Calculated properties

r²SCAN gives tetragonal LaNiPdAs2 (space group I-4m2) (+0.5% biaxial strain in the (110) plane) an average volume per atom of 18.6 Å3/atom.

rev-vdW-DF2 gives Ta4SiC2As (space group P-6m2) an enthalpy of formation of -0.62 eV/atom.

GGA-PBEsol predicts that tetragonal ordered Mg0.5Cd0.5S (space group P4/mmm) has an average volume per atom of 18.7 Å3/atom.

r²SCAN predicts that Ga2Al4N3As3 (space group P3m1) (remark: without LO-TO splitting) has an ω_max(Γ) of 726 cm-1.

HSE gives tetragonal AgGa2Zn5 (space group I4/mmm) a theoretical Eg of 0.00 eV.

r²SCAN gives LaCu2AsP (space group I4mm) an electron-phonon resistivity at 300 K of 34.1 micro-ohm cm.

LDA predicts that orthorhombic Cr8NiPd (space group Cmmm) has a magnetic moment of 0.00 μB per atom.

evGW0@r2SCAN gives trigonal ordered Mg0.25Hg0.5Zn0.25Te (space group P3m1) (+3.38% shear strain between [11-20] and [0001]) a theoretical minimum direct energy gap of 0.878 eV.

HSE predicts that orthorhombic Tl2PdCl3Br (space group Amm2) (+1.6% uniaxial strain along [001], other dimensions held) has a theoretical minimum direct energy gap of 2.676 eV.

rMS-RPBEl predicts that tetragonal ordered Mg0.5Zn0.5O (space group P4/nmm) (+3% uniaxial strain along [100]) has an energy difference ΔE with respect to the unstrained lattice of 6.571 meV per atom and a uniaxial normal stress (compression negative) of 6.908 GPa.

GGA-PBEsol predicts that cubic Cs4AuCl3 (space group Pm-3m) has a theoretical Eg of 2.90 eV.

GGA-PBEsol predicts that In3P2As (space group Pmm2) has a wavenumber of the lowest-lying optical phonon at the Brillouin zone centre (negative if imaginary) of 42.49 cm-1, an average κL at 300 K of 29.99 W/m-K and an orientation-averaged phonon thermal conductivity at 300 K for isotopically pure material of 30.09 W/m-K.

optB88-vdW predicts that monoclinic ordered In0.5Ga0.5Br3 (space group C2) has a wavenumber of the lowest-lying optical phonon at the Brillouin zone centre (negative if imaginary) of 57.12 cm-1.

LDA predicts that tetragonal CrRh2Sn (space group I4/mmm) (+2% uniaxial strain along [110]) has a DOS within ~0.4 eV of EF of 0.742 states/eV per atom and a maximum local spin moment of 2.682 μB.

LDA gives orthorhombic V4WOs (space group Cmmm) a DOS within ~0.2 eV of EF of 0.485 states/eV per atom.

PET-OMat-S (machine-learned potential) predicts that orthorhombic MgO2 (magnesium peroxide) (space group Immm) has an average volume per atom of 9.8 Å3/atom.